First-principles data

Calculations on a Si vacancy near the interface of HfSiO4 on Si(001) (1.8 Å into the Si from interface 1, the upper (001) face of Si against HfSiO4, at a site bonded to 4 Si) with TASK (remark: one site in one model; a nearby site is lower; a lower state of another sort isn't counted; the defect moves or rebonds away from this site; includes a wider rearrangement of the stack; its rebonding leaves an atom further out short of a bond; not converged with the cell's size; the same calculation in HSE06 missed its lab check) yield an effective correlation energy U (charge 0) of -0.50 eV and an effective correlation energy U (charge -1) of 0.71 eV.

With transition-state theory on r2SCAN+rVV10, we obtain for the ligand transfer O* + POCl3 → O-POCl2* + Cl*, which hands Cl to a top Mo atom (originally bonded to 6 O) on bare alpha-MoO3(010) (1.29 nm² cell) (remark: not checked against measurements; the slab may be too thin) a log10 of the rate of crossing the barrier in s⁻¹ (from the gas at 1 Torr, per free site, 150 °C) of -19.8, a log10 of the rate of crossing the barrier in s⁻¹ (from the gas at 1 Torr, per free site, 250 °C) of -15.9, a log10 of the rate of crossing the barrier in s⁻¹ (from the gas at 1 Torr, per free site, 350 °C) of -13.3, a log10 of the rate constant of crossing the barrier in s⁻¹ (from the adsorbed state, 150 °C) of -13.6, a log10 of the rate constant of crossing the barrier in s⁻¹ (from the adsorbed state, 250 °C) of -8.7 and a log10 of the rate constant of crossing the barrier in s⁻¹ (from the adsorbed state, 350 °C) of -5.4.

Calculations on the activated complex in the gas-phase protolytic reaction Ta(CH3)3Cl2 + CH3C(O)OH → Ta(CH3C(O)O)(CH3)3Cl + HCl (singlet path) with ωB97X-D3(BJ) yield a H-Cl distance (forming bond) of 1.41 Å and a H-Cl Mayer bond order (forming bond) of 0.71.

Calculations on carbon-doped P6₃mc AlN with 1.39% substitution on the aluminum sublattice (6.7×10²⁰ dopant atoms/cm³) (periodic array of neutral dopants, at the undoped r2SCAN lattice, site symmetry m, no spin-orbit coupling) with TASK on r2SCAN geometries (remark: not checked against measurements; another form is close in energy, and other methods may prefer it) yield a shift of the valence band edge on doping (aligned at the host's cores) of 0.040 eV, a spectral weight kept by the valence band edge of 82 %, a share of the valence band edge on C of 0.0 %, a spin splitting of the valence band edge (minority minus majority) of 0.004 eV, a shift of the conduction band edge on doping (aligned at the host's cores) of -0.152 eV and a spectral weight kept by the conduction band edge of 66 %.

With HSE, we obtain for In at a substitutional site complexed with Au at a substitutional site (InSi–AuSi) in Si (charge 0, spin 1, about C3v symmetry, nucleus: Au with 3 Si at 2.40 to 2.41 Å and 1 In at 2.75 Å, part of the defect and with the most spin) (remark: transition-metal guests' couplings missed their lab check; the ground state is unsure; the orbital term is left out, and may be large) an isotropic ¹⁹⁷Au hyperfine coupling a of -44.7 MHz and an axial ¹⁹⁷Au hyperfine coupling b (A∥ = a + 2b) of -10.6 MHz.

With LAK on r2SCAN geometries, we obtain for a Zn atom (bonded to 4 O; 2.73 Å from the defect) at an O vacancy (charge 0; the missing O was bonded to 2 Ga; nearest metals Ga at 1.7 Å, Ga at 1.7 Å, Zn at 2.7 Å, Ga at 2.9 Å and Zn at 3.1 Å) in a-In–Ga–Zn–O with cation ratio In:Ga:Zn = 1:4:1 (remark: such values missed their lab check; a learned potential made the glass) a quadrupole coupling C_Q of ⁶⁷Zn of -21.3 MHz.

Calculations on an O monovacancy close to the am-SiO2/beta-Ga2O3(-201) heterointerface (5.1 Å into the amorphous SiO2 from interface 1, total charge 0, reaction: Si-Si + H2 → Si-H + H-Si) with HSE (remark: one path at one site in one model; the reactants have a lower arrangement; not checked against measurements) yield a forward barrier of 1.78 eV and a reaction energy (final less initial state) of -0.83 eV.

With ωB97M-V//ωB97X-D3(BJ), we obtain for the electron-induced fragmentation of TeH(hmds) vapor into TeH + hmds⁺ (rearranged) + 2 e⁻ (hmds: bis(trimethylsilyl)amido) (remark: not checked against measurements) a thermochemical threshold energy at 0 K of 7.84 eV.